Simulation summary

| Formula | Space group | Theory | Result |
|---|---|---|---|
| Lu2Ag2CdSe5 | C2/m | HSE06 | calculated direct band gap 2.34 eV |
| Bi2 Pb3 Se6 | R-3m | r2SCAN+rVV10 | ΔHf -0.56 eV atom⁻¹ |
| As2 Ca1 Zn2 | P-3m1 | r2SCAN+rVV10 | maximum eigenvalue of the hole effective-mass tensor 0.56 mₑ; separation ΔE between the top valence band and the next lower band at the hole band edge 0.00 eV; smallest splitting between the lowest and next conduction bands near the conduction band minimum 0.68 eV; minimum VB1–VB2 splitting over states near the VBM 0.00 eV; average effective mass of the heavier carrier 0.33 mₑ; e–h directional contrast 4.9 |
| Ir2 Mg1 Sc1 | Fm-3m | r2SCAN | decomposition energy (negative if stable) 10 meV atom⁻¹; DOS at EF 0.40 per eV per atom |
| K1 Na1 Se3 | Cmc21 | r2SCAN, on the structure from PBE, of the electrons alone | r2SCAN refractive index 2.464; birefringence Δn (r2SCAN) 1.077 |
| F6 Pb1 Se1 | R-3 | r2SCAN | ΔHf -1.99 eV atom⁻¹ |
| Cs2 F6 In1 Rb1 | Fm-3m | r2SCAN | mass density 4.55 g cm⁻³; decomposition energy (negative if stable) -17 meV atom⁻¹; cohesive energy Ec 3.97 eV atom⁻¹ |
| Ni1 P2 W1 | P63/mmc | r2SCAN | magnetic moment per atom 0.00 μB/atom |